Computed values

[r2SCAN ΔSCF] cubic yttrium oxide, interstitial O (O(i)), charge -2, atom: Y with 7 O at 2.22 to 2.51 Å, 2.2 Å from the defect (remark: such values missed their lab check, which had only other elements): Y 3d core-level shift relative to the same site in the perfect crystal = -0.74 eV, Y 3d binding energy minus its site-averaged value in the defect-free lattice = -0.76 eV, initial-state component of the yttrium 3d XPS chemical shift, referenced to the same crystallographic site in the defect-free host = -0.71 eV, screening contribution to the Y 3d binding-energy shift with respect to the corresponding site in the pristine crystal = -0.03 eV